With r²SCAN, we obtain for La2Mg12In7 [P-3] a resistivity times mean free path along worst axis of 37.5 ×10⁻¹⁶ Ω m².

Calculations on rhombohedral chromium tin selenide (CrSnSe₂) [R-3m] with r²SCAN yield a resistivity times mean free path along worst axis of 246 ×10⁻¹⁶ Ω m².

With r²SCAN, we obtain for tetragonal intermetallic Zr₄AuGa [P4/mcc] a resistivity times mean free path along worst axis of 22.7 ×10⁻¹⁶ Ω m².

Calculations on orthorhombic yttrium aluminum selenide (Y₂AlSe) [Cmcm] with r²SCAN yield a resistivity times mean free path along worst axis of 41.0 ×10⁻¹⁶ Ω m².

Calculations on monoclinic Pd₈SbSe₂ [C2/m] with r²SCAN yield a resistivity times mean free path along worst axis of 25.7 ×10⁻¹⁶ Ω m².

Calculations on orthorhombic barium aluminum silicide (Ba₃Al₃Si₂) [Cmcm] with r²SCAN yield a resistivity times mean free path along worst axis of 128 ×10⁻¹⁶ Ω m².

With r²SCAN, we obtain for hexagonal intermetallic HfZrAu₂Ga₂ [P-6m2] a resistivity times mean free path along worst axis of 42.7 ×10⁻¹⁶ Ω m².

With r²SCAN, we obtain for tetragonal intermetallic CaZrZn₂ [P4/mmm] a resistivity times mean free path along worst axis of 43.1 ×10⁻¹⁶ Ω m².

With r²SCAN, we obtain for tetragonal strontium gallium antimonide (Sr₅Ga₂Sb) [I4/mcm] a resistivity times mean free path along worst axis of 85.6 ×10⁻¹⁶ Ω m² and a spin polarisation of current of 8 %.

With r2SCAN+rVV10, we obtain for monoclinic Ba₆Au₃IBr₂ [C2/m] a resistivity times mean free path along worst axis of 499 ×10⁻¹⁶ Ω m².

With r²SCAN, we obtain for orthorhombic intermetallic La₂Mg₄PtAu [Amm2] a resistivity times mean free path along worst axis of 32.0 ×10⁻¹⁶ Ω m².

With r²SCAN, we obtain for tetragonal intermetallic Rh₈Al [I4/mmm] a resistivity times mean free path along worst axis of 8.61 ×10⁻¹⁶ Ω m² and a spin polarisation of current of 25 %.

With r2SCAN+U, we obtain for orthorhombic copper nickel oxide (CuNi₃O₆) [Cmmm] a resistivity times mean free path along worst axis of 384 ×10⁻¹⁶ Ω m² and a spin polarisation of current of -96 %.

With r²SCAN, we obtain for Fe4Pt5 [I4/mmm] a resistivity times mean free path along worst axis of 13.5 ×10⁻¹⁶ Ω m² and a spin polarisation of current of 67 %.

With r²SCAN, we obtain for Ca2YPt7P3 [I-4m2] a resistivity times mean free path along worst axis of 82.3 ×10⁻¹⁶ Ω m².

With r²SCAN, we obtain for orthorhombic intermetallic ZrTi₅Pd₆ [Cmmm] a resistivity times mean free path along worst axis of 12.0 ×10⁻¹⁶ Ω m² and a spin polarisation of current of 4 %.

With r²SCAN, we obtain for rhombohedral intermetallic YPt₃Al₉ [R32] a resistivity times mean free path along worst axis of 47.7 ×10⁻¹⁶ Ω m².

Calculations on trigonal intermetallic LiYPt₂Ga₂ [P-3m1] with r²SCAN yield a resistivity times mean free path along worst axis of 14.0 ×10⁻¹⁶ Ω m².

Calculations on V2Ni3Pd2 [C2/m] with r²SCAN yield a resistivity times mean free path along worst axis of 28.9 ×10⁻¹⁶ Ω m².

Calculations on monoclinic intermetallic Sr₂PdIn₃ [Cm] with r²SCAN yield a resistivity times mean free path along worst axis of 58.2 ×10⁻¹⁶ Ω m².

Calculations on Lu2CoGe2 [C2/m] with r²SCAN yield a resistivity times mean free path along worst axis of 41.8 ×10⁻¹⁶ Ω m².

With r²SCAN, we obtain for Zr2V3Mn [R-3m] a resistivity times mean free path along worst axis of 17.8 ×10⁻¹⁶ Ω m² and a spin polarisation of current of -5 %.

With r2SCAN+rVV10, we obtain for Y3Se4 [C2/m] a resistivity times mean free path along worst axis of 243 ×10⁻¹⁶ Ω m².

Calculations on monoclinic barium cerium protactinium phosphide (Ba₃Ce₂PaP₆) [C2/m] with r2SCAN+rVV10 yield a resistivity times mean free path along worst axis of 484 ×10⁻¹⁶ Ω m² and a spin polarisation of current of 100 %.